DFT results

When lithium zinc orthogermanate (space group C2/m, monoclinic) is calculated with DFT-PBEsol, the formation energy is -1.9 eV/atom.
When sphalerite zinc telluride is calculated with r²SCAN+D4, the formation energy is -0.6 eV/atom. As measured, it has a formation enthalpy of -120 kJ/mol (zincblende (B3), 298 K).
When hexagonal tungsten silicide (space group P6₄22, hexagonal) is calculated with r²SCAN+D3(BJ), the formation energy is -0.3 eV/atom. When WSi2 (C11 tetragonal, I4/mmm) is measured, the formation enthalpy is -22 kcal/mol.
We ran PBE+D3(BJ) on Se₄TaW (space group C2/m, monoclinic) and found that its formation energy is -0.7 eV/atom.
When ordered NiGe₀.₅Si₀.₅ (space group Pmc2₁, orthorhombic) is calculated with DFT-PBE (remark: doubtful: it includes the strain energy of another functional's geometry), the formation energy is -0.3 eV/atom.
When NbO₄Ti (space group Pc, monoclinic) is calculated with DFT-PBEsol, the formation energy is -2.9 eV/atom.
We ran LAK on HfO₄Sn (space group P2₁/m, monoclinic) (remark: doubtful: it includes the strain energy of another functional's geometry) and found that its formation energy is -2.9 eV/atom.
We ran r²SCAN+rVV10 on Re3Co (space group P63/mmc) and found that its formation energy is 0.0 eV/atom.
When ordered MgI₀.₇₅Br₁.₂₅ (space group Cm, monoclinic) is calculated with r²SCAN+rVV10 (remark: doubtful: it includes the strain energy of another functional's geometry), the formation energy is -1.7 eV/atom.
When Hf₂S₂Se₄Sn (space group Cm, monoclinic) is calculated with AM05 (remark: doubtful: it includes the strain energy of another functional's geometry), the formation energy is -1.1 eV/atom.
We ran PET-OMAD-S (machine-learned potential) on As₃GaIn₃P (space group Pmm2, orthorhombic) and found that its formation energy is -0.2 eV/atom.
We ran PET-MAD-S 1.6 (machine-learned potential) on Al₂As₄BGa (space group P4̄2m, tetragonal) and found that its formation energy is -0.3 eV/atom.
We ran DFT-PBE on LaPd2Zn (space group P63/mmc) (remark: doubtful: it includes the strain energy of another functional's geometry) and found that its formation energy is -0.7 eV/atom.
When Al6P2As3Sb (space group Cm) is calculated with r²SCAN+D4, the formation energy is -0.6 eV/atom.
We ran optB86b-vdW on SbVSe4 (space group P2/m) (remark: doubtful: it includes the strain energy of another functional's geometry) and found that its formation energy is -0.4 eV/atom.
When a free-standing 2D crystal of Nb₂PdSe₆ is calculated with PET-OMat-S (machine-learned potential), the formation energy is -0.7 eV/atom.
When Hf₃OTi₃ (space group Cm, monoclinic) is calculated with LAK (remark: doubtful: it includes the strain energy of another functional's geometry), the formation energy is -0.8 eV/atom.
We ran MS2 on a free-standing 2D crystal of HfS₂Se₂Sn (space group P2/m, monoclinic) (number of layers: 1) (remark: doubtful: it includes the strain energy of another functional's geometry) and found that its formation energy is -0.9 eV/atom.
We ran DFT-PBEsol on As₂Si₄V₃ (space group C222, orthorhombic) and found that its formation energy is -0.4 eV/atom.
When AuInSn2 (space group P4/mmm) is calculated with DFT-PBEsol, the formation energy is -0.1 eV/atom.
We ran PBE+D4 on Li2CO3 (space group C2/m) and found that its formation energy is -1.8 eV/atom. In experiments on Li2CO3 (C2/c), the formation enthalpy is -1215.9 kJ/mol (298 K).
When Li2AuGa (space group F-43m) is calculated with DFT (r2SCAN), the formation energy is -0.5 eV/atom.
We ran DFT-PBE on rhombohedral lanthanum aluminum oxide (space group R3̄c, rhombohedral) and found that its formation energy is -3.3 eV/atom. Measurements on it find a formation enthalpy of -3588 kJ/mol for La2Al2O6 (298 K).
When Sb2Se3 (space group Pnma) is calculated with PET-MAD-S 1.6+D3(BJ) (machine-learned potential), the formation energy is -0.3 eV/atom. In the lab, Sb2Se3 (Pnma) shows a formation enthalpy of -127.7 kJ/mol (298 K).